| compound | symmetry | method | remark | mixing energy relative to TiS₂ and HfS₂ in the Fd3̄m structure [meV atom⁻¹] |
|---|---|---|---|---|
| ordered Hf₀.₅Ti₀.₅S₂ | Imma, #74 | r2SCAN | doubtful: the cell and its end members may not have kept one structure | 10.77 |